Ni-Sn compound Ni<sub>3</sub>Sn<sub>4</sub> (space group C2/m), Ni3Sn4-type structure, axes b < c < a, β = 105°, in shear on (010) along [001], other stresses relaxed by DFT (r2SCAN) => lowest Christoffel eigenvalue ρv² over all propagation directions at 21% shear strain 1.4 GPa
WN (space group Pm-3m), Ta migration by the interstitial mechanism by DFT (r2SCAN) (remark: not checked against measurements) => migration barrier E<sub>m</sub> (∥ [001]) 7.65 eV, upper bound on the barrier to 3D long-range migration, E<sub>m</sub> 7.70 eV, highest saddle-point energy along the Ta diffusion path relative to bulk Ta 7.15 eV
a bilayer of HfSSe (Se-Hf-S from the bottom) on HfSe2 in AbC BcA stacking, sites lettered from the bottom, anions in capitals, strained to a common lattice by HSE06-D3(BJ) on r2SCAN+rVV10 geometries (remark: not checked against measurements; sensitive to the layer spacing, which this method didn't relax) => total energy relative to the AbC AbC-stacked bilayer 38.90 meV per unit cell
hexagonal La<sub>2</sub>O<sub>3</sub>, Hf–Hf complex (Hf<sub>La</sub>–Hf<sub>La</sub>), charge +1, spin 1/2, about C1 symmetry, nucleus: Hf with 6 O at 2.10 to 2.15 Å, part of the defect, 3.96 Å from the atom with the most spin by PBEsol on HSE06 geometries (remark: this charge is never the stable one; the isotropic part lacks core polarization) => ¹⁷⁷Hf Fermi contact hyperfine interaction 19.3 MHz, ¹⁷⁷Hf anisotropic hyperfine parameter b (A∥ = a + 2b) 0.48 MHz
niobium boride (NbB<sub>2</sub>) (space group P6/mmm), Pd diffusing by the vacancy mechanism, on the Nb sublattice, in a pair with one Nb vacancy by DFT (r2SCAN) (remark: not checked against measurements; the ideal crystal is unstable in this method; an upper bound; activation energies built on it missed their lab check) => migration barrier within the (001) plane 4.95 eV, upper bound on the barrier to 3D long-range migration, E<sub>m</sub> 7.80 eV, maximum saddle-point energy of the dopant-moving jumps, with the lowest dopant–vacancy pair as zero 0.61 eV
reaction Al(C2H5)2(Cp)* → Al(C2H5)2* + (Cp)* on Al/Cu-terminated θ-CuAl2(101) by r2SCAN+rVV10//rev-vdW-DF2 (remark: this method puts whole depositions too far uphill) => reaction energy with each species adsorbed separately -0.15 eV
amorphous Al<sub>2</sub>O<sub>3</sub> capacitor with TaN(001) electrodes and 4.8 excess O atoms per nm², Ta on Al's site (2.4 Å into the amorphous Al2O3 from the electrode's outer plane; nearest its centre are Ta at 0.0 Å, O at 1.9 Å and O at 1.9 Å) in a stack by PBEsol on r2SCAN geometries (remark: atoms' shifts narrowly missed their lab check; one small model of the interface; the stack has a lower, rebuilt form) => defect-induced O 1s XPS binding energy shift in the initial-state approximation, averaged over 2 atoms located 1.9 Å from the center of the defect 0.60 eV, O 1s ΔBE due to the defect (initial state, single atom, r = 2.0 Å from the defect centre) 0.40 eV, N 1s ΔBE due to the defect (initial state, single atom, r = 2.2 Å from the defect centre) -0.09 eV, initial-state ΔBE(O 1s) due to the defect (single atom, 3rd highest ΔBE of 3 site types 2.3 Å from defect center) -0.29 eV, defect-induced O 1s BE shift without final-state effects (one atom 2.3 Å from the defect center, 2nd highest signed value of the 3 site types there) 0.42 eV, defect-induced initial-state O 1s binding-energy shift for one atom 2.3 Å from the defect center (highest value among 3 site types at that distance) 0.57 eV
interstitial Sb in amorphous Cu<sub>50</sub>Zr<sub>50</sub>, atom relaxed after insertion at the largest voids, unweighted mean over sites by RPBE on r2SCAN geometries (remark: not checked against measurements; a learned potential made the glass; other atoms move most in some hops) => dissolution energy at the saddle point of the lowest-barrier hop, relative to bulk Sb 0.35 eV
lateral Sb diffusion within the coincidence-lattice interface of Rh(111) on Ti-terminated TiN(111), 16:13 coincidence cell, rotation angle 13.9°, TiN strained by -0.4% and -0.4% by DFT (r2SCAN) (remark: this method missed its lab check; an idealized interface) => segregation energy referenced to the solute's lowest-energy site in bulk Rh (negative values favor segregation) -0.22 eV
OH-terminated bixbyite In<sub>2</sub>O<sub>3</sub>(111) with a bridging OH density of 3.4 nm⁻², F atom (bonded to In of the surface; accepting 2 H bonds from O) of reacted HF (split into F (on In) and H (on O)), adsorbate coverage of 0.56 per nm² by PBEsol ΔSCF on r2SCAN+rVV10 geometries (remark: not checked against measurements; other products may be lower) => F 1s binding energy shift relative to F bonded to H in gas-phase HF -6.45 eV
phosphosilicate glass with one P to eight Si (modelled as Si32P4O74), reaction Si-O + H2S → Si-SH + H-O of one molecule with one Si-O bond, at one 1.62 Å bond picked as typical, with the attacked Si bonded to 4 O, and the leaving O to 2 Si at an angle of 141° to the bond by r2SCAN+rVV10 (remark: not checked against measurements; the glass is a bond-switching model) => energy of the pre-reaction complex relative to the gas-phase molecule and the bare glass 0.41 eV
rutile GeO<sub>2</sub>, As–Si complex (As<sub>Ge</sub>–Si<sub>Ge</sub>), charge -1, atom: O with 1 Si at 1.74 Å, 1 Ge at 1.88 Å and 1 As at 2.05 Å, 1.7 Å from the defect by HSE06 ΔSCF on r2SCAN geometries (remark: such values missed their lab check) => O 1s core-level binding energy shift from the defect-free crystal -1.13 eV
4H-SiC, substitutional Ga impurity at the Si site adjacent to a substitutional vanadium impurity at the Si site, lowest-energy configuration for each charge state by hybrid DFT (HSE06) (remark: not checked against measurements) => lowest eigenvalue of the elastic dipole tensor in charge state -1, with the Fermi level at the VBM (positive for lattice expansion) 9.9 eV, middle eigenvalue of the elastic dipole tensor, charge state -1, E<sub>F</sub> at the valence band maximum (positive for lattice expansion) 11.5 eV, largest eigenvalue of the defect force-dipole tensor at charge -1, with the Fermi level at the valence band edge (positive when the defect expands the lattice) 14.7 eV
Aurivillius-phase SrBi<sub>2</sub>Ta<sub>2</sub>O<sub>9</sub> (space group Cmc2<sub>1</sub>), substitutional Mn impurity at the Sr site (Mn<sub>Sr</sub>) by hybrid DFT (HSE06) (remark: less sure for a partly filled d or f shell; a charge may not be stable; the host's gap is unsure; this method missed its lab check) => transition level ε(2+/3+) measured from the VBM 0.47 eV, transition level ε(2+/3+) measured down from the CBM 3.29 eV, transition level ε(+/2+) measured from the VBM 0.66 eV, transition level ε(+/2+) measured down from the CBM 3.10 eV
Si, Ge–Zn complex (Ge<sub>Si</sub>–Zn<sub>Si</sub>), spin magnetic moments of 1 and 0 μB in charge states -1 and -2, respectively by hybrid DFT (HSE06) => transition level ε(2-/-) measured from the VBM 0.68 eV, transition level ε(2-/-) measured down from the CBM 0.45 eV
germanium (111) surface, fully chlorine-terminated with one Cl per top Ge atom, after adsorbing 3.2 Cl per nm², removal of one surface atom as GeCl3(g), A = 1.25 nm² per surface cell by rev-vdW-DF2//r2SCAN+rVV10 (remark: not checked against measurements; a rebuilt layer, which a real surface needn't reach; an upper bound) => ΔE<sub>removal</sub> at the most favorable site found, with any ligands drawn from the surface 1.85 eV